Simulation summary

Within DFT (r2SCAN), Sn₅Pb₃O₁₂ [No. 1] is found to have an electron band mass of 1.12 m0.
NaPSe3 [C2/m] was studied in DFT-PBEsol (remark: doubtful), where its electron band mass equals 0.65 m0.
BaMgAsH [No. 156] was studied in DFT-PBEsol, where its electron band mass equals 0.28 m0.
langasite-type Ca₃Al₃Si₂NbO₁₄ was studied in MGGAC (remark: doubtful), where its electron band mass equals 3.09 m0.
ZrSnPtS₆ [No. 156] was studied in r2SCAN+D3(BJ), where its electron band mass equals 0.59 m0.
Within hybrid DFT (HSE06), BaHfAs₂O₈ [No. 147] is found to have an electron band mass of 0.47 m0.
ordered Zn₀.₂₅Cd₀.₅Hg₀.₂₅S₀.₇₅Se₀.₂₅ [No. 6] was studied in DFT (r2SCAN), where its electron band mass equals 0.11 m0.
LaRuBiO6 [P312] was studied in OFR2 (remark: doubtful), where its electron band mass equals 1.16 m0.
ordered Ba₀.₇₅Ca₀.₂₅Se [No. 65] was studied in DFT-PBEsol (remark: doubtful), where its electron band mass equals 0.40 m0.
ordered KSn₀.₅Ge₀.₅Br₃ [No. 146] was studied in DFT (r2SCAN) (remark: doubtful: this method may have relaxed the cell to another structure than the given one), where its electron band mass equals 0.54 m0.
Sr4CdO5 [I4/mmm] was studied in DFT-PBEsol, where its electron band mass equals 0.44 m0.
ordered Ba₀.₂₅Sr₀.₇₅AgSb [No. 12] was studied in hybrid DFT (HSE06) (remark: doubtful), where its electron band mass equals 0.26 m0.
Within GAM, Cs2SnF3Br [I4mm] is found to have an electron band mass of 0.50 m0.
vacancy-ordered double perovskite cesium hexabromotellurate [No. 225] was studied in DFT-PBEsol, where its electron band mass equals 0.39 m0.
Within hybrid DFT (HSE06), ordered Zn₀.₇₅Hg₀.₂₅Se₀.₅S₀.₂₅Te₀.₂₅ [No. 6] is found to have an electron band mass of 0.12 m0.
Within DFT-PBEsol, SrSnN2 [I-42d] is found to have an electron band mass of 0.22 m0.
Hf₂ZrS₂Se₄ [No. 156] was studied in DFT (LDA), where its electron band mass equals 0.53 m0.
Within DFT (LDA), RbNaS [No. 216] is found to have an electron band mass of 0.29 m0.
Au₂GaBS₄ [No. 82] was studied in DFT (r2SCAN), where its electron band mass equals 0.15 m0.
Within LAK, MgBeZn₄Se₆ [No. 156] is found to have an electron band mass of 0.18 m0.
Within DFT (LDA), K₃SbSe₃ [No. 160] (remark: doubtful) is found to have an electron band mass of 1.00 m0.
Within DFT-PBEsol, Mg₃GeC₂N₆ [No. 12] (remark: doubtful: it relaxed to a cell whose proportions differ from the given one's by over 8%) is found to have an electron band mass of 0.68 m0.
LuHfSbO₆ [No. 149] was studied in DFT-PBEsol, where its electron band mass equals 0.41 m0.
TiSiC₂ [No. 115] was studied in GLLB-SC, where its electron band mass equals 0.50 m0.